Computed values

With r2SCAN, we obtain for the (21-1) surface of MoVTi3 (P2_1/m, monoclinic) a surface energy of 2.1 J/m2. With r2SCAN, we obtain for the (10-13) surface of Al2GaTi3 (P-3m1, trigonal) (remark: perhaps lowered by a distortion) a surface energy of 1.6 J/m2.